Computed values

clean Mo(110) compared with amorphous SiO2 with an OH density of 4.1 nm⁻², initial uptake of Mo(C6H6)2 after the inhibitor aniline (100 Pa; a layer with a one-molecule gap in each cell wherever it stays), precursor at 10 Pa by transition-state theory on rev-vdW-DF2//r2SCAN+rVV10 (no better than guessing on published processes) (remark: this method missed its lab check on sticking probabilities; first steps on ideal surfaces, not a film's selectivity; one patch of a glass that a learned potential made; the limits are for a further step that takes 1 s or no time; the slab has a lower form; this approach missed its lab check on selectivity; uptake on SiO2 may be too low) => log10 uptake-rate ratio, Mo(110) over SiO2, at 150 °C (lower bound) 4.5, log10 uptake-rate ratio, Mo(110) over SiO2, at 250 °C (lower bound) 4.5, log10 uptake-rate ratio, Mo(110) over SiO2, at 350 °C (lower bound) 4.4, upper limit of log10(R_Mo(110)/R_SiO2) for uptake at 150 °C 7.9, upper limit of log10(R_Mo(110)/R_SiO2) for uptake at 250 °C 9.8, upper limit of log10(R_Mo(110)/R_SiO2) for uptake at 350 °C 11.1